Q: What does PBEsol give for In2GaAlSb3As (Pmm2)?
A: The average nearest-neighbor distance around As (CN = 4) is 2.594 Å.